First-principles data

[r2SCAN meta-GGA] BaSrOI2 [C2/m]: ΔH_f = -2.45 eV per atom
[r2SCAN meta-GGA] YPt3Cu6Au3 [Imm2], (010) surface: E_surf = 1.42 J m-2
[DD-RSH-CAM with spin-orbit coupling] Sc2IF5 [P4/mmm]: computed bandgap = 5.63 eV
[r2SCAN meta-GGA] grossular garnet Ca₃Al₂Si₃O₁₂ (remark: with most of the surface rearranged): ⟨γ⟩_Wulff = 1.68 J m-2, ECS flatness = 1, crystal elongation from the Wulff construction = 1, energy of formation of a 5 nm nanocrystal = -3.170 eV per atom